DFT results

LiAlTe2 (I-42d) | HSE06@PBE | calculated band gap 2.98 eV
EuHg (No. 221), (110) surface plane, 5.4 Å thin film | DFT-PBEsol (remark: doubtful) | average DOS within approximately ±0.2 eV of the Fermi level 1.234 states/eV per atom
Hf4NiSn (No. 124) | r2SCAN+rVV10 | atomic volume 19.9 Å³ per atom
Ni4Au2CuAg2 (No. 12) | DFT-r2SCAN | density ρ 12.24 g/cc | mean nearest-neighbor separation 2.589 Å | a 8.482 Å | length of lattice vector b 3.711 Å | unit cell dimension c 8.210 Å | angle between the a and c axes of the conventional cell 107.6 °
Ge2SbTe2Se (No. 6) | DFT-r2SCAN (remark: doubtful: it includes the strain energy of another functional's geometry) | ΔH_mix relative to Ge2SbSe3 (P21/m) and Ge2SbTe3 (P21/m) 6.080 meV atom⁻¹
Fe5CoPt4 (No. 47), (110) surface plane, 6.5 Å thin film | DFT-PBEsol | mean nearest-neighbor separation 2.544 Å | slab thickness d between the centres of the outermost atoms 4.317 Å | minimum distance between any two atoms 2.427 Å
SrRhGa3 (No. 107), (100) surface plane, 8.7 Å thin film | WC | calculated band gap 0.00 eV
YCoRhB2C (I-4m2) | DFT-HSE06 (remark: doubtful: the average over energy may be far from the value at the Fermi level itself, and can even change the other way) | average DOS within approximately ±0.4 eV of the Fermi level 0.297 states/eV per atom
Ga7AlAs8 (No. 42), In(Ga) (site 2 of 3), sublattice concentration 1/14 | BEEF-vdW | calculated maximum gap around the Fermi energy 0.581 eV | calculated energy gap between occupied and unoccupied states 0.581 eV
FeAsO4 (No. 31), (100) surface plane, 8.7 Å thin film | DFT-PBEsol (remark: not the ground state) | EA 6.68 eV
MnIr2Al4 (R-3m), (0001) surface, 20.1 Å film | MVS | electron work function 4.20 eV
CaLaAgSe3 (No. 11) | DFT-PBEsol | GH 20.09 GPa | VRH Young's modulus 52.94 GPa | VRH Poisson's ratio 0.318 | polycrystalline longitudinal elastic wave velocity vl 3.669 km/s | transverse elastic wave velocity in the polycrystal 1.897 km/s
Zn2STe (R3m), (11-20) surface, 8.1 Å film | DFT-PBEsol | surface energy per unit area 0.27 J/m^2
Mg2Hf2Zn3Cd (No. 69) | PET-OMat-S (machine-learned potential) | GH 42.26 GPa | VRH Young's modulus 107.7 GPa | largest normal-mode wavenumber at the simulation cell's Brillouin-zone center 261.3 cm-1 | ΔH_mix relative to MgHfZn2 (P4/mmm) and MgHfCd2 (P4/mmm) 22.36 meV atom⁻¹ | VRH Poisson's ratio 0.274 | polycrystalline longitudinal elastic wave velocity vl 4.145 km/s
Y3BiTe2 (C2/m), Gd substituting for Y (site 2 of 2), 1 in 15 | DFT-PBEsol | average DOS within approximately ±0.4 eV of the Fermi level 0.629 states/eV per atom | electron spin polarization in an energy window around EF -28.24 % | net spin magnetisation per cell 6.879 Bohr magnetons | largest atomic spin magnetic moment 6.886 Bohr magnetons
Y2Pt3PdGa2 (P3m1) | DFT-PBEsol | average DOS within approximately ±0.4 eV of the Fermi level 0.486 states/eV per atom
Pb5Se3Te2 (No. 71), (010) surface plane, 12.5 Å thin film | DFT-PBEsol | surface energy per unit area 0.19 J/m^2
PtPdTe3S (P3m1), sheet, 1 layer | rVV10 | E_f -0.17 eV atom⁻¹
La2Fe3 (No. 164), (10-10) surface plane, 7.0 Å thin film | DFT-HSE06 (remark: doubtful) | electron work function 3.06 eV
SiO2 (P-1), Mg substituting for Si (site 2 of 2), 1 in 12 | PBEsol+D3(BJ) (remark: doubtful: it includes the strain energy of another functional's geometry) | ΔE_sub 6.85 eV
K2FeCuC6N6 (No. 2), neutral V(N) (site 3 of 3), supercell of 32 atoms | rev-vdW-DF2+U | net spin magnetisation per cell 0.999 Bohr magnetons | largest atomic spin magnetic moment 0.719 Bohr magnetons
In2GeSTe2 (No. 107), (100) surface plane, 8.4 Å thin film | MS0 (remark: doubtful: it includes the strain energy of another functional's geometry) | surface energy per unit area 0.14 J/m^2
Tl2SeBr6 (No. 87), (101) surface plane, 5.9 Å thin film | DFT-PBEsol | IP 6.55 eV
YZrSe3 (P21/m) | DFT-HSE06 | average DOS within approximately ±0.2 eV of the Fermi level 0.497 states/eV per atom
Mg3Au12In (No. 123), Cd(Au) (site 4 of 5), sublattice concentration 1/24 | optB88-vdW | average DOS within approximately ±0.4 eV of the Fermi level 0.317 states/eV per atom
W2MoS4Te2, neutral Te(S) (site 4 of 4) in a sheet, supercell of 27 atoms | HSEsol (remark: doubtful) | IP 5.21 eV
RhNi3Si2 (No. 26), (110) surface plane, 9.6 Å thin film | WC | calculated band gap 0.00 eV
RhGeO4 (Cmmm) | DFT-PBEsol | atomic volume 9.9 Å³ per atom
Ba2IrO4 (I4/mmm), Se substituting for O (next to 1 Ir), 1 in 20 | DFT-r2SCAN | ΔE_sub 2.96 eV
K2YSbS4 (P2/m), neutral Y-on-Sb antisite, 32-atom cell, from the pure elements | DFT-PBEsol | formation enthalpy -4.84 eV
ScSnO2 (No. 166) | DFT-PBEsol | E_f -2.53 eV atom⁻¹
Bi3SbS6 (No. 36) | PET-MAD-S 1.6 (machine-learned potential) (remark: without LO-TO splitting) | highest Γ-point phonon frequency 320 cm-1